Simulation summary

Formula, Space group, Case, Functional, Remark, Result
HgCu₅, No. 189, -, LDA, -, density of states within about 0.2 eV of the Fermi level 0.273 states/eV per atom
InGaAsSb, No. 156, on the lattice of InGaPSb, r2SCAN, -, density of states within about 0.2 eV of the Fermi level 0.076 states/eV per atom
NbCoNO, No. 129, -, LDA, -, density of states within about 0.2 eV of the Fermi level 0.406 states/eV per atom
Y₂SnC, No. 194, -3.6% uniaxial strain along [11-20], PBEsol, -, "density of states within about 0.2 eV of the Fermi level 0.405 states/eV per atom; energy relative to the unstrained cell 13.17 meV/atom; uniaxial stress, positive in tension -5.273 GPa"
Ag₂HgPbS₂Te₂, No. 5, "+2% uniaxial strain along [010], other dimensions held", r2SCAN, -, "density of states within about 0.2 eV of the Fermi level 0.185 states/eV per atom; energy relative to the unstrained cell 1.836 meV/atom; uniaxial stress, positive in tension 1.002 GPa"
Nb5Sn, Cmmm, -, BEEF-vdW, -, density of states within about 0.2 eV of the Fermi level 0.893 states/eV per atom
NaCl-type yttrium monotelluride, -, -, PBEsol, -, density of states within about 0.2 eV of the Fermi level 0.552 states/eV per atom; mean Fermi velocity 8.157 10⁵ m/s
InTa₃Bi₅, No. 191, -, rMS-RPBEl, doubtful, density of states within about 0.2 eV of the Fermi level 0.530 states/eV per atom
VZrCN, No. 160, -1% uniaxial strain along [0001], r2SCAN, -, "density of states within about 0.2 eV of the Fermi level 0.445 states/eV per atom; mean Fermi velocity 4.071 10⁵ m/s; energy relative to the unstrained cell 1.444 meV/atom; uniaxial stress, positive in tension -4.253 GPa"
Pb3GeO, Pm-3m, -, LDA, doubtful, density of states within about 0.2 eV of the Fermi level 0.230 states/eV per atom
LaPtPb₂Si, No. 107, +1.2% uniaxial strain along [110], optB88-vdW, -, "density of states within about 0.2 eV of the Fermi level 0.389 states/eV per atom; energy relative to the unstrained cell 0.595 meV/atom; uniaxial stress, positive in tension 0.563 GPa"
ZrTi₄Ir, No. 12, "+2.25% biaxial strain in the (001) plane, other dimensions held", LDA, -, density of states within about 0.2 eV of the Fermi level 1.178 states/eV per atom
LaZn₂SbAs, No. 129, -, r2SCAN, -, density of states within about 0.2 eV of the Fermi level 0.342 states/eV per atom
Mo₆AlSi, No. 123, on the lattice of Fe6AlSi, HSE06, doubtful: it relaxed to a cell whose proportions differ from the given one's by over 8%, density of states within about 0.2 eV of the Fermi level 0.564 states/eV per atom
Hf2NbIn, Cmcm, -, HISS, -, density of states within about 0.2 eV of the Fermi level 0.672 states/eV per atom
h-zirconium ruthenium phosphide, No. 189, +0.5% biaxial strain in the (11-20) plane, r2SCAN, "doubtful: the average over energy may be far from the value at the Fermi level itself, and can even change the other way", density of states within about 0.2 eV of the Fermi level 0.609 states/eV per atom